DFT results

compound; symmetry; case; functional; remark; result
ZrTi₄N₂; R-3m; neutral zirconium-on-titanium antisite defect (site 1 of 2), 28-atom supercell; hybrid DFT (HSE06); -; density of states within about 0.4 eV of the Fermi level 0.637 states/eV per atom
Mg₂TiIr₅B₂; P4/mbm; copper atom occupying an iridium lattice site (4-fold site), on 1 of 20 sublattice sites; BEEF-vdW; -; density of states within about 0.4 eV of the Fermi level 0.240 states/eV per atom
Pd₂Sn₃; P6₃/mmc; silver atom occupying a palladium lattice site, on 1 of 12 sublattice sites; mBEEF; -; density of states within about 0.4 eV of the Fermi level 0.340 states/eV per atom
Nb3Si5C8; P3m1; -; r2SCAN+SOC; -; density of states within about 0.4 eV of the Fermi level 0.326 states/eV per atom
SrAuZn₂Sn; I4mm; neutral gold monovacancy, 25-atom supercell; hybrid DFT (HSE06); -; density of states within about 0.4 eV of the Fermi level 0.309 states/eV per atom
WTiMo2S8; P3m1; Nb substituting for Mo (site 1 of 2), 1 in 6; r2SCAN+D3(BJ); -; density of states within about 0.4 eV of the Fermi level 0.214 states/eV per atom
CaPd4Bi2; P42/mnm; -; r2SCAN+SOC; -; density of states within about 0.4 eV of the Fermi level 0.500 states/eV per atom
Ti₄Cu₂O; Fd-3m; indium atom occupying a copper lattice site, on 1 of 8 sublattice sites; DFT (PBEsol); -; "density of states within about 0.4 eV of the Fermi level 0.879 states/eV per atom; net spin moment of the cell 0.000 μB; largest spin moment on one atom 0.000 μB"
Ba2Mg4In3Ga; C222; -; hybrid DFT (HSE06); -; density of states within about 0.4 eV of the Fermi level 0.537 states/eV per atom
Zr3Co3Zn2Hg; Amm2; -; DFT (r2SCAN); -; "density of states within about 0.4 eV of the Fermi level 0.748 states/eV per atom; spin polarisation near the Fermi level -12.62 %; largest spin moment on one atom 0.878 μB"
Ti2Al5; I4/mmm; neutral Ti vacancy, 35-atom cell; WC; -; density of states within about 0.4 eV of the Fermi level 0.665 states/eV per atom
Cu3Au-type VIr₃; -; -; r2SCAN+SOC; -; density of states within about 0.4 eV of the Fermi level 0.614 states/eV per atom
V₅BGe₃; P6₃/mcm; -; DFT (PBEsol); -; density of states within about 0.4 eV of the Fermi level 0.731 states/eV per atom
Ca₂Pt₆Si₃; P31m; -; DFT (PBEsol); -; density of states within about 0.4 eV of the Fermi level 0.393 states/eV per atom
Ta₂Pd; Fmmm; molybdenum atom occupying a tantalum lattice site, on 1 of 18 sublattice sites; r2SCAN-L; -; density of states within about 0.4 eV of the Fermi level 0.741 states/eV per atom
Sr₃Zn₁₁; C2/m; neutral zinc monovacancy (site 3 of 4), 28-atom supercell; hybrid DFT (HSE06); -; density of states within about 0.4 eV of the Fermi level 0.375 states/eV per atom
LaRu₂Ga₂; I4/mmm; gold atom occupying a ruthenium lattice site, on 1 of 10 sublattice sites; DFT (r2SCAN); -; density of states within about 0.4 eV of the Fermi level 0.567 states/eV per atom
Zr₂Ti₄MoN₇; P-1; neutral nitrogen monovacancy (next to 2 Mo and 4 Ti), 42-atom supercell; hybrid DFT (HSE06); -; density of states within about 0.4 eV of the Fermi level 0.255 states/eV per atom
In₂BiSe₂S₂; Imma; -; DFT (PBEsol); -; density of states within about 0.4 eV of the Fermi level 0.246 states/eV per atom
Ba3Ag8Ga3; P-1; La substituting for Ba (17-fold site), 1 in 6; MS-PBEl; -; density of states within about 0.4 eV of the Fermi level 0.483 states/eV per atom
Sc₆CuTe₂; P-62m; sulfur atom occupying a tellurium lattice site, on 1 of 6 sublattice sites; mBEEF; -; density of states within about 0.4 eV of the Fermi level 0.996 states/eV per atom
MgWPd6; P4/mmm; neutral Pd-on-W antisite, 32-atom cell; r2SCAN+D3(BJ); -; density of states within about 0.4 eV of the Fermi level 0.610 states/eV per atom
L12 titanium trialuminide; Pm-3m; nickel atom occupying a titanium lattice site, 11.1% Ni doping; DFT (LDA); -; density of states within about 0.4 eV of the Fermi level 0.490 states/eV per atom
MgNiAu₆; P4/mmm; aluminum atom occupying a magnesium lattice site, on 1 of 4 sublattice sites; mBEEF; doubtful: the cell isn't fully relaxed; density of states within about 0.4 eV of the Fermi level 0.450 states/eV per atom